Computed values

With B3LYP-D4/C-PCM with no outer waters, we obtain for aqueous [Fe(C6H9N3O2)(OH)(H2O)3]²⁺ (octahedral, sextet, ligand bound by 1 carboxyl O and 1 ring N, protonated at amine N and ring N; ligand, in any protonation state: L-histidinate) a length of the bond between Fe and the carboxyl O of the ligand of 2.041 Å, an iron–ring nitrogen bond length of 2.104 Å, a Fe–O(hydroxide) bond distance of 1.844 Å, a minimum Fe–O(H2O) bond distance of 2.122 Å and a length of the longest iron–water bond of 2.151 Å.